DFT results

Be2Al3PN6 (P31m), interstitial Co / r2SCAN, against HSE06's band edges / donor energy level below the bottom of the conduction band 2.96 eV / defect acceptor level above the valence band edge 4.08 eV / ionisation energy of the defect's deepest level with respect to the closer band edge 2.96 eV
ScAlSeS2 (Cmc21), P on S's site / r2SCAN+rVV10, against HSE06's band edges (remark: relaxed again to a b axis 8% shorter than its try's) / donor energy level below the bottom of the conduction band 2.14 eV / defect acceptor level above the valence band edge 1.13 eV / ionisation energy of the defect's deepest level with respect to the closer band edge 1.13 eV / photon energy at the acceptor emission maximum 0.84 eV / classical carrier capture barrier ΔE_b 0.29 eV
LiCuZnTe2 (P-4m2), hydrogen at an interstitial site / r2SCAN, against HSE06's band edges / donor energy level below the bottom of the conduction band 1.07 eV / defect acceptor level above the valence band edge 0.67 eV / ionisation energy of the defect's deepest level with respect to the closer band edge 0.67 eV / ΔE_form(H_i, q = +1) at the VBM 1.26 eV
Mg13TeS12 (C2/m), hydrogen at an interstitial site / r2SCAN, against HSE06's band edges / donor energy level below the bottom of the conduction band 1.03 eV / defect acceptor level above the valence band edge 0.89 eV / ionisation energy of the defect's deepest level with respect to the closer band edge 0.89 eV / ΔE_form(H_i, q = +1) at the VBM 1.34 eV
GeSiSb2As2 (Pbam), hydrogen at an interstitial site / r2SCAN+rVV10, against HSE06's band edges / donor energy level below the bottom of the conduction band 0.36 eV / defect acceptor level above the valence band edge 0.59 eV / ionisation energy of the defect's deepest level with respect to the closer band edge 0.36 eV / ΔE_form(H_i, q = +1) at the VBM 1.08 eV
vacancy-ordered double perovskite Cs2PtI6, hydrogen at an interstitial site / r2SCAN, against HSE06's band edges / donor energy level below the bottom of the conduction band 0.74 eV / defect acceptor level above the valence band edge 0.62 eV / ionisation energy of the defect's deepest level with respect to the closer band edge 0.62 eV / ΔE_form(H_i, q = +1) at the VBM 0.81 eV
BeAl2SiN4 (Pc), cobalt at an interstitial site / r2SCAN, against HSE06's band edges / donor energy level below the bottom of the conduction band 2.35 eV / defect acceptor level above the valence band edge 4.57 eV / ionisation energy of the defect's deepest level with respect to the closer band edge 2.35 eV
Cu3HgTeI3 (R3m), hydrogen at an interstitial site / r2SCAN, against HSE06's band edges / donor energy level below the bottom of the conduction band 0.28 eV / defect acceptor level above the valence band edge 0.84 eV / ionisation energy of the defect's deepest level with respect to the closer band edge 0.28 eV / ΔE_form(H_i, q = +1) at the VBM 0.95 eV
B3As2P (Cmc21), hydrogen at an interstitial site / r2SCAN, against HSE06's band edges / donor energy level below the bottom of the conduction band 1.23 eV / defect acceptor level above the valence band edge 0.57 eV / ionisation energy of the defect's deepest level with respect to the closer band edge 0.57 eV / ΔE_form(H_i, q = +1) at the VBM 2.63 eV
Cd2RuCl6 (C2/m), hydrogen at an interstitial site / r2SCAN+rVV10, against HSE06's band edges / donor energy level below the bottom of the conduction band 2.31 eV / defect acceptor level above the valence band edge 1.64 eV / ionisation energy of the defect's deepest level with respect to the closer band edge 1.50 eV / ΔE_form(H_i, q = +1) at the VBM 1.03 eV
SrYScO4 (Pnma), potassium at an interstitial site / r2SCAN, against HSE06's band edges / donor energy level below the bottom of the conduction band 1.06 eV / ionisation energy of the defect's deepest level with respect to the closer band edge 1.06 eV
sulvanite Cu3TaS4, nickel replacing copper / r2SCAN, against HSE06's band edges / donor energy level below the bottom of the conduction band 2.40 eV / E_A − E_V of the dopant 1.71 eV / ionisation energy of the defect's deepest level with respect to the closer band edge 1.21 eV
BeAl2O4 (Pnma), interstitial Na / r2SCAN, against HSE06's band edges / donor energy level below the bottom of the conduction band 1.14 eV / ionisation energy of the defect's deepest level with respect to the closer band edge 1.14 eV
HoZnPO (R-3m), interstitial H / r2SCAN, against HSE06's band edges (remark: 4f levels left out) / donor energy level below the bottom of the conduction band 1.76 eV / defect acceptor level above the valence band edge 0.15 eV / ionisation energy of the defect's deepest level with respect to the closer band edge 0.15 eV
InGa2AlAs4 (I-42m), interstitial H / r2SCAN+rVV10, against HSE06's band edges / donor energy level below the bottom of the conduction band 0.60 eV / defect acceptor level above the valence band edge 0.81 eV / ionisation energy of the defect's deepest level with respect to the closer band edge 0.60 eV / ΔE_form(H_i, q = +1) at the VBM 1.28 eV
Tl3NbO4 (Pmn21), N on O's site / r2SCAN+rVV10, against HSE06's band edges (remark: relaxed again to a b axis 10% shorter than its try's) / donor energy level below the bottom of the conduction band 1.95 eV / E_A − E_V of the dopant 0.62 eV / ionisation energy of the defect's deepest level with respect to the closer band edge 0.62 eV
zinc blende GaAs (F-43m), hydrogen at an interstitial site / r2SCAN, against HSE06's band edges / donor energy level below the bottom of the conduction band 0.53 eV / defect acceptor level above the valence band edge 0.83 eV / ionisation energy of the defect's deepest level with respect to the closer band edge 0.53 eV / formation energy of interstitial H⁺ with the Fermi level at the valence band maximum (H2 gas reference) 1.49 eV
zinc blende MgTe, hydrogen at an interstitial site / r2SCAN, against HSE06's band edges / donor energy level below the bottom of the conduction band 1.79 eV / defect acceptor level above the valence band edge 1.49 eV / ionisation energy of the defect's deepest level with respect to the closer band edge 1.49 eV / ΔE_form(H_i, q = +1) at the VBM 0.67 eV
YCu2ScTe4 (P3m1), interstitial H / r2SCAN, against HSE06's band edges / donor energy level below the bottom of the conduction band 0.84 eV / defect acceptor level above the valence band edge 0.16 eV / ionisation energy of the defect's deepest level with respect to the closer band edge 0.16 eV / ΔE_form(H_i, q = +1) at the VBM 1.56 eV
paraelectric BaAl2O4, nitrogen replacing oxygen / r2SCAN, against HSE06's band edges / donor energy level below the bottom of the conduction band 4.14 eV / energy depth of the deepest N-related level 2.80 eV / defect acceptor level above the valence band edge 2.81 eV
Cu2HgTeI2 (P31), hydrogen at an interstitial site / r2SCAN+rVV10, against HSE06's band edges / donor energy level below the bottom of the conduction band 1.17 eV / defect acceptor level above the valence band edge 0.74 eV / ionisation energy of the defect's deepest level with respect to the closer band edge 0.74 eV / ΔE_form(H_i, q = +1) at the VBM 1.13 eV
Ca12Ga8Al3Si12AsN36 (P1), B on Si's site / r2SCAN, against HSE06's band edges / donor energy level below the bottom of the conduction band 1.51 eV / ionisation energy of the defect's deepest level with respect to the closer band edge 1.39 eV / defect acceptor level above the valence band edge 1.39 eV
zircon-type HfSiO4, silver at an interstitial site / r2SCAN, against HSE06's band edges / donor energy level below the bottom of the conduction band 1.95 eV / defect acceptor level above the valence band edge 5.30 eV / ionisation energy of the defect's deepest level with respect to the closer band edge 1.95 eV
Sn3O4F4 (C2/c), fluorine vacancy / r2SCAN+rVV10, against HSE06's band edges / donor energy level below the bottom of the conduction band 0.95 eV / defect acceptor level above the valence band edge 3.56 eV / ionisation energy of the defect's deepest level with respect to the closer band edge 0.95 eV